First-principles data

strontium lithium oxide (SrLi2O2) (I41/amd) / evGW@r²SCAN / computed E_g (direct) 5.765 eV
barium vanadium oxide (Ba2VO3) (C2/m) / DFT-LDA (remark: doubtful: it includes the strain energy of another functional's geometry) / formation energy per atom -2.30 eV per atom
Pt7Ni4 intermetallic (P-1) / MEAM (force field) / frequency of the lowest Γ-point optical mode (negative values denote imaginary frequencies) 75.00 1/cm
Sn8GeC7 (P-4) / DFT (PBEsol) / average volume per atom 20.0 Å³ per atom
MgCdHg2Se4 (P3m1), P3m1 order with 30% unlike pairs / r2SCAN meta-GGA / energy difference ΔE with respect to the P3m1 arrangement having 20% dissimilar-atom pairs 1.809 meV atom⁻¹
La2GaAl2Sn intermetallic (Ama2) / r2SCAN meta-GGA / formation energy per atom -0.72 eV per atom
FeCo2Ni2 intermetallic (R3m), -0.75% (0001) biaxial strain / HSEsol (remark: doubtful: the run may have ended in a false, metastable or unconverged electronic or spin state) / net magnetic moment μ 1.67 μB/atom
tantalum molybdenum oxide (Ta2MoO6) (P-31m) / MACE-MPA-0 (machine-learned potential) / stiffness matrix element C44 72.64 GPa / Hill-averaged Poisson ratio 0.354 / speed of sound (longitudinal, polycrystalline) 5.428 km/s / polycrystalline shear wave velocity 2.580 km/s / θ_D^el 374.7 K
CuAgSbO3 (Pc) / DFT (PBEsol) / polycrystalline shear modulus in the Voigt-Reuss-Hill approximation 22.05 GPa / VRH-averaged elastic modulus E 60.38 GPa / Hill-averaged Poisson ratio 0.369 / speed of sound (longitudinal, polycrystalline) 3.840 km/s / polycrystalline shear wave velocity 1.750 km/s
Co2CuIn2 intermetallic (I4/mmm), under uniaxial strain of +1.2% in the [100] direction / PBEsol+DMFT / computed energy band gap 0.00 eV
PbH3BrClF (Pnma), at 1 GPa / rVV10 / m_e* 1.02 mₑ
C16H22Se8 (P-1) / r²SCAN+D3(BJ) / bulk modulus B 8 GPa